{"compound": "tetragonal LaC2", "system": "(001) face, 9.8 Å thick film", "method": "LDA", "DOS within ~0.2 eV of E_F [states/eV per atom]": 0.363}
{"compound": "FeCoTe2", "space_group": "P-4m2", "system": "sheet, 1 layer", "method": "rev-vdW-DF2", "remark": "doubtful", "DOS within ~0.2 eV of E_F [states/eV per atom]": 0.639}